First-principles data

Compound & Symmetry & Case & Theory & Remark & Surface formation energy [J m-2] & measured \\
\hline
Pd$_{2}$Co(100) surface & #12 & t$_{film}$ = 14.5 Å & PET-OMat-S (machine-learned potential) & - & 1.85 & - \\
HfIrGe & Pnma & (100) surface, 9.7 Å film & HSE06 & doubtful: it includes the strain energy of another functional's geometry & 2.06 & - \\
beta-BiCsS$_{2}$(001) surface & - & t$_{film}$ = 10.8 Å & PBEsol & - & 0.24 & - \\
Zn$_{2}$PtCa(11-20) surface & #160 & t$_{film}$ = 4.4 Å & PET-OMat-S (machine-learned potential) & - & 0.75 & - \\
PdNi2Zn3 & P4/mmm & (110) surface, 7.8 Å film & rev-vdW-DF2 & doubtful: it includes the strain energy of another functional's geometry & 1.73 & - \\
IrTi$_{2}$Ge$_{2}$(100) surface & #12 & t$_{film}$ = 8.7 Å & PBEsol & - & 1.87 & - \\
CuNiPdLa$_{2}$(010) surface & #11 & t$_{film}$ = 8.3 Å & HSEsol & doubtful: it includes the strain energy of another functional's geometry & 1.19 & - \\
NbCoB2 & Pnma & (010) surface, 6.3 Å film & r²SCAN+rVV10 & - & 3.68 & - \\
Ru$_{3}$Sc$_{3}$Ge$_{2}$Si(10-10) surface & #189 & t$_{film}$ = 12.0 Å & SevenNet-0 (machine-learned potential) & - & 1.61 & - \\
Ce2AuP2O & C2/m & (110) surface, 3.9 Å film & MACE-MPA-0 (machine-learned potential) & - & 0.91 & - \\
FeAs$_{4}$(001) surface & #12 & t$_{film}$ = 18.6 Å & HSE06 & doubtful: it includes the strain energy of another functional's geometry & 1.65 & - \\
ThZrTiO6 & Cm & (010) surface, 3.9 Å film & HSE06 & - & 0.84 & - \\
Ni(110) surface & #225 & t$_{film}$ = 7.3 Å & PBEsol & - & 2.70 & Ni (Fm-3m): mean surface energy = 2.28 J/m² (crystal-vapor) \\
SnAuPd$_{4}$(110) surface & #12 & t$_{film}$ = 14.2 Å & WC & doubtful: it includes the strain energy of another functional's geometry & 1.63 & - \\
MoVTaC$_{2}$(11-20) surface & #160 & t$_{film}$ = 9.1 Å & r2SCAN & - & 3.18 & - \\
CuNaC$_{2}$(110) surface & #123 & t$_{film}$ = 15.8 Å & HISS & doubtful: it includes the strain energy of another functional's geometry & 0.18 & - \\
SnO$_{2}$(001) surface & #62 & t$_{film}$ = 11.3 Å & r2SCAN & - & 0.85 & - \\
Al$_{2}$InNAs$_{2}$(010) surface & #8 & t$_{film}$ = 5.6 Å & PBEsol & - & 0.73 & - \\
Rh$_{2}$KP$_{2}$(101) surface & #139 & t$_{film}$ = 7.4 Å & vdW-DF-cx & doubtful: it includes the strain energy of another functional's geometry & 1.27 & - \\
Pb2CdS2Se & P1 & (010) surface, 4.2 Å film & optB88-vdW & doubtful: it includes the strain energy of another functional's geometry & 0.40 & - \\
CuY$_{3}$(110) surface & #123 & t$_{film}$ = 4.9 Å & r2SCAN & - & 0.95 & - \\
Y$_{3}$Ge$_{2}$Si$_{2}$(001) surface & #12 & t$_{film}$ = 20.0 Å & vdW-DF3-opt1 & doubtful: it includes the strain energy of another functional's geometry & 1.22 & - \\
AlNiMoTa(110) surface & #216 & t$_{film}$ = 6.5 Å & EAM (force field) & - & 1.53 & - \\
AgLuCs$_{2}$F$_{6}$(110) surface & #225 & t$_{film}$ = 12.9 Å & PBEsol & - & 0.28 & - \\
Al$_{3}$CuIr$_{2}$Hf$_{3}$(10-10) surface & #189 & t$_{film}$ = 12.4 Å & LDA & doubtful: it includes the strain energy of another functional's geometry & 2.64 & - \\
Cu$_{4}$Pt$_{5}$W(110) surface & #123 & t$_{film}$ = 3.9 Å & r2SCAN & - & 2.19 & - \\
SrTe$_{2}$(100) surface & #140 & t$_{film}$ = 3.5 Å & WC & doubtful: it includes the strain energy of another functional's geometry & 0.52 & - \\
Bi$_{2}$CaO$_{4}$(001) surface & #12 & t$_{film}$ = 18.3 Å & r²SCAN+rVV10 & - & 0.39 & - \\
Co$_{2}$Mo$_{2}$W(110) surface & #107 & t$_{film}$ = 10.9 Å & PET-OMat-S (machine-learned potential) & - & 2.52 & - \\
NbTaSi(110) surface & #69 & t$_{film}$ = 8.8 Å & vdW-DF2 & doubtful: it includes the strain energy of another functional's geometry & 1.95 & - \\
GaCuMg$_{4}$(001) surface & #15 & t$_{film}$ = 7.2 Å & LDA & doubtful: it includes the strain energy of another functional's geometry & 1.15 & - \\
LaAgO & P4/nmm & (100) surface, 8.0 Å film & PBEsol & - & 0.73 & - \\